First-principles data

Formula & Space group & Method & Remark & Mixing enthalpy with respect to P42/mnm SnO$_{2}$ and P42/mnm SiO$_{2}$ [meV atom⁻¹] \\
\hline
ordered Sn$_{0.25}$Si$_{0.75}$O$_{2}$ & Immm, no. 71 & DFT (r2SCAN) & doubtful & 131 \\